Calculated properties

[LAK] IrCo2Ni3Al6 (I4/mmm), neutral Al-on-Ni antisite (14-fold site), 24-atom cell (remark: doubtful): total magnetic moment per cell = 5.661 Bohr magnetons, maximum local spin moment = 1.268 Bohr magnetons
[PW91] SnSiO4 (I41/amd), Ta substituting for Sn, 25% Ta (remark: doubtful): total magnetic moment per cell = 0.315 Bohr magnetons, maximum local spin moment = 0.059 Bohr magnetons
[GGA-PBEsol] cubic lithium orthophosphate (P4̄3n), lead-for-lithium substitution (Pb_Li), 1 in 12: total magnetic moment per cell = 0.999 Bohr magnetons, maximum local spin moment = 0.348 Bohr magnetons
[HSEsol] VNbO4 (Imm2), neutral O interstitial, 24-atom cell: total magnetic moment per cell = 6 Bohr magnetons, maximum local spin moment = 1.255 Bohr magnetons
[HSE] cubic Cu₃Sn₄O₁₂ (copper tin oxide) (Im3̄), germanium-for-tin substitution (Ge_Sn), 12.5% Ge: total magnetic moment per cell = 2 Bohr magnetons, maximum local spin moment = 0.356 Bohr magnetons
[GGA-PBEsol] hexagonal Ge₃Si₃N₈ (P6̄), bismuth-for-germanium substitution (Bi_Ge), 1 in 6 (remark: doubtful): total magnetic moment per cell = 0.332 Bohr magnetons, maximum local spin moment = 0.067 Bohr magnetons
[WC] GaAlN2 (P3m1), neutral Ga interstitial, 36-atom cell: total magnetic moment per cell = 1 Bohr magnetons, maximum local spin moment = 0.136 Bohr magnetons
[GGA-PBEsol] trigonal Mg₂CdO₃ (magnesium cadmium oxide) (P3̄m1), nitrogen-for-oxygen substitution (N_O) (next to 3 Cd and 3 Mg), 1 in 12 (remark: doubtful): total magnetic moment per cell = 1 Bohr magnetons, maximum local spin moment = 0.515 Bohr magnetons